DFT results

Within HSE06 hybrid DFT, YCo2B2 (I4/mmm) (r2SCAN structure) is found to have a ballistic conductance per unit area across the (001) plane of 0.631 ×10¹⁵ S/m², a ballistic conductance per unit area across the (100) plane of 0.399 ×10¹⁵ S/m², a ballistic conductance per unit area across the (110) plane of 0.455 ×10¹⁵ S/m², a ballistic conductance per unit area across the (101) plane of 0.451 ×10¹⁵ S/m² and a ballistic conductance per unit area across the (111) plane of 0.463 ×10¹⁵ S/m².
Within HSE06 hybrid DFT, LaRh3Si2 (Imma) (r²SCAN meta-GGA geometry, axes labelled b, a, c from longest to shortest) is found to have a ballistic conductance per unit area across the (111) plane of 0.182 ×10¹⁵ S/m².